compound  symmetry  system  method  remark  result  experimental value
C₅₀H₄₈N₆S₂  P1̄, triclinic  -  rVV10  doubtful  hole mass (harmonic mean over directions) 2.287 m_e  -
GeSc₂S₄  Cccm, orthorhombic  -  DFT-r2SCAN  -  hole mass (harmonic mean over directions) 0.423 m_e; energy relative to the I-4m2 order 11.92 meV/atom  -
CH₄N₂Se  Pmc2₁, orthorhombic  under +1.8% shear between [100] and [001]  HISS  -  theoretical smallest direct gap 4.478 eV; hole mass (harmonic mean over directions) 1.113 m_e  -
LaZr₇Si₈  Cm, monoclinic  -  PET-OMAD-S (machine-learned potential)  -  bulk modulus 126 GPa  -
FeRu5Si4  P4/mmm  -  DFT-HSE06  not the ground state; doubtful  density of states within about 0.2 eV of the Fermi level 0.166 states/eV per atom  -
LaHfNbO₆  P312, trigonal  -  DFT-PBEsol  -  static dielectric constant 28.0  -
Ba3Ag3AuIn2  Cm  +1% biaxial strain in the (100) plane  DFT-PBEsol  -  theoretical band gap 0.00 eV  -
fluorite-type PbO₂  -  -  MACE-MPA-0 (machine-learned potential)  -  energy relative to the rutile structure 73.63 meV/atom  -
La₂MnCuSi₄  Amm2, orthorhombic  -  DFT-PBEsol  -  theoretical band gap 0.00 eV  -
MgZrO₃  R3̄c, rhombohedral  -  DFT-r2SCAN  -  volume 12.1 Å³ per atom  -
hcp Ta  P63/mmc  -  LAK  -  density of states within about 0.2 eV of the Fermi level 1.237 states/eV per atom  -
Hg₂GeSiAs₄  Fmm2, orthorhombic  -  PET-OMat-S (machine-learned potential)  -  lowest optical phonon at the zone centre (negative if imaginary) 22.71 cm⁻¹  -
Sc₄GeAsTe₂  P2/m, monoclinic  -  PET-OMat-S (machine-learned potential)  without LO-TO splitting  highest zone-center phonon frequency 245 cm⁻¹  -
ZnGa2Se4  R3m  -  vdW-DF3-opt2  -  theoretical band gap 0.00 eV  ZnGa2Se4 (phase not stated): band gap = 2.2 eV (298 K, approximate value)
FeIn  P6/mmm, hexagonal  two-up, one-down spin sequence  DFT-r2SCAN  -  density of states within about 0.2 eV of the Fermi level 0.604 states/eV per atom; spin polarisation near the Fermi level 18.54 %; largest spin moment on one atom 2.727 μB  -
CoNi3Ge2  P3m1  -  DFT-PBEsol  -  lattice constant a 3.963 Å; lattice constant c 10.01 Å; density 9.277 g/cm³; mean distance to the nearest neighbour 2.360 Å  -